Simulation summary

α-Al2O3 in R-3c, interstitial Rh, charge +2, spin 1/2, about Ci symmetry, nucleus: O with 4 Al at 1.85 to 1.98 Å, 4.67 Å from the atom with the most spin, mean of 2 alike by hybrid DFT (HSE06) => principal ¹⁷O hyperfine value (smallest in size) -2.79 MHz, principal ¹⁷O hyperfine value (middle in size) -2.83 MHz, principal ¹⁷O hyperfine value (largest in size) -4.99 MHz, core-polarization part of the isotropic ¹⁷O hyperfine coupling 0.43 MHz
ZnO, Pd replacing Zn (Pd_Zn), charge +2, spin 1, about C3v symmetry, nucleus: O with 4 Zn at 1.94 to 1.98 Å, 4.97 Å from the atom with the most spin, mean of 6 alike by hybrid DFT (HSE06) => principal ¹⁷O hyperfine value (smallest in size) -0.17 MHz, principal ¹⁷O hyperfine value (middle in size) -0.21 MHz, principal ¹⁷O hyperfine value (largest in size) -3.65 MHz, core-polarization part of the isotropic ¹⁷O hyperfine coupling 0.92 MHz
ordered Hf0.5Zr0.5O2 in Pc, monoclinic, N-Mg pair (N_O–Mg_Hf), polar orthorhombic phase, Hf and Zr in alternate (001) planes, charge +2, spin 1/2, on the O site with 2 Hf and 1 Zr at a mean 2.11 Å, about C1 symmetry, nucleus: O with 2 Hf at 2.12 to 2.21 Å and 2 Zr at 2.13 to 2.29 Å, 2.56 Å from the atom with the most spin by hybrid DFT (HSE06) => principal ¹⁷O hyperfine value (smallest in size) -2.81 MHz, principal ¹⁷O hyperfine value (middle in size) -2.89 MHz, principal ¹⁷O hyperfine value (largest in size) -11.4 MHz, core-polarization part of the isotropic ¹⁷O hyperfine coupling 1.96 MHz
ferroelectric orthorhombic HfO2, Zr-N pair (Zr_Hf–N_O), charge 0, spin 1/2, on the O site with 3 Hf at a mean 2.10 Å, about C1 symmetry, nucleus: O with 1 Zr at 2.04 Å and 2 Hf at 2.13 to 2.16 Å, 2.68 Å from the atom with the most spin by hybrid DFT (HSE06) (remark: the electron may be partly the host's own) => principal ¹⁷O hyperfine value (smallest in size) -6.38 MHz, principal ¹⁷O hyperfine value (middle in size) -6.47 MHz, principal ¹⁷O hyperfine value (largest in size) -27.6 MHz, core-polarization part of the isotropic ¹⁷O hyperfine coupling 5.67 MHz
cubic In2O3, Mo-Al pair (Mo_In–Al_In), charge +1, spin 1, on the In site with 6 O at a mean 2.18 Å and the In site with 6 O at a mean 2.19 Å, about C1 symmetry, nucleus: O with 1 Mo at 2.01 Å, 1 Al at 2.15 Å and 2 In at 2.25 to 2.28 Å, 2.01 Å from the atom with the most spin by hybrid DFT (HSE06) => principal ¹⁷O hyperfine value (smallest in size) 2.29 MHz, principal ¹⁷O hyperfine value (middle in size) -5.25 MHz, principal ¹⁷O hyperfine value (largest in size) 6.66 MHz, core-polarization part of the isotropic ¹⁷O hyperfine coupling 0.47 MHz
hexagonal La2O3, vacancy-Ge pair (V_La–Ge_La), charge -1, spin 1/2, about C1 symmetry, nucleus: O with 5 La at 2.59 to 2.88 Å and 3 O at 2.66 to 2.97 Å, with the most spin by hybrid DFT (HSE06) (remark: this charge is never the stable one) => principal ¹⁷O hyperfine value (smallest in size) 77.4 MHz, principal ¹⁷O hyperfine value (middle in size) 77.9 MHz, principal ¹⁷O hyperfine value (largest in size) -291 MHz, core-polarization part of the isotropic ¹⁷O hyperfine coupling 106 MHz
monoclinic ZrO2, Mg-Ge pair (Mg_Zr–Ge_Zr), charge -1, spin 1/2, about C1 symmetry, nucleus: O with 3 Zr at 2.12 to 2.16 Å and 1 O at 2.14 Å, 2.14 Å from the atom with the most spin by hybrid DFT (HSE06) (remark: this charge is never the stable one) => principal ¹⁷O hyperfine value (smallest in size) -5.24 MHz, principal ¹⁷O hyperfine value (middle in size) -5.51 MHz, principal ¹⁷O hyperfine value (largest in size) -203 MHz, core-polarization part of the isotropic ¹⁷O hyperfine coupling 56.5 MHz
MgO, H-B pair (H_i–B_Mg), charge +1, spin 1/2, about Cs symmetry, nucleus: O with 1 B at 1.51 Å and 5 Mg at 2.10 to 2.38 Å, 1.51 Å from the atom with the most spin, mean of 2 alike by hybrid DFT (HSE06) (remark: this charge is never the stable one) => principal ¹⁷O hyperfine value (smallest in size) -32.6 MHz, principal ¹⁷O hyperfine value (middle in size) -32.8 MHz, principal ¹⁷O hyperfine value (largest in size) -60.8 MHz, core-polarization part of the isotropic ¹⁷O hyperfine coupling 6.38 MHz
α-quartz SiO2 in P3221, F on O's site next to S on O's site, charge 0, spin 1/2, about C1 symmetry, nucleus: O with 2 Si at 1.61 to 1.62 Å, 1.62 Å from the atom with the most spin by hybrid DFT (HSE06) (remark: this charge is never the stable one) => principal ¹⁷O hyperfine value (smallest in size) -54.7 MHz, principal ¹⁷O hyperfine value (middle in size) -56.2 MHz, principal ¹⁷O hyperfine value (largest in size) -87.4 MHz, core-polarization part of the isotropic ¹⁷O hyperfine coupling 7.21 MHz
tetragonal rutile SnO2, Mo replacing Sn (Mo_Sn), charge +1, spin 1/2, about D2h symmetry, nucleus: O with 1 Mo at 1.95 Å and 2 Sn at 2.15 Å, 1.95 Å from the atom with the most spin, mean of 2 alike by hybrid DFT (HSE06) => principal ¹⁷O hyperfine value (smallest in size) 0.40 MHz, principal ¹⁷O hyperfine value (middle in size) 1.94 MHz, principal ¹⁷O hyperfine value (largest in size) 5.71 MHz, core-polarization part of the isotropic ¹⁷O hyperfine coupling -2.67 MHz
monoclinic Ga2O3, Zn-Mg pair (Zn_Ga–Mg_Ga), charge -1, spin 1/2, on the Ga site with 4 O at a mean 1.84 Å and the Ga site with 6 O at a mean 2.00 Å, about C1 symmetry, nucleus: O with 3 Ga at 1.86 to 1.99 Å, 2.53 Å from the atom with the most spin by hybrid DFT (HSE06) => principal ¹⁷O hyperfine value (smallest in size) -8.62 MHz, principal ¹⁷O hyperfine value (middle in size) -8.68 MHz, principal ¹⁷O hyperfine value (largest in size) -73.2 MHz, core-polarization part of the isotropic ¹⁷O hyperfine coupling 18.2 MHz
rutile GeO2 in P42/mnm, Tc on Ge's site, charge +2, spin 1/2, about D2h symmetry, nucleus: O with 3 Ge at 1.87 to 1.92 Å, 4.4 Å from the atom with the most spin, mean of 8 alike by hybrid DFT (HSE06) => principal ¹⁷O hyperfine value (smallest in size) 0.00 MHz, principal ¹⁷O hyperfine value (middle in size) -0.13 MHz, principal ¹⁷O hyperfine value (largest in size) -1.40 MHz, core-polarization part of the isotropic ¹⁷O hyperfine coupling 0.21 MHz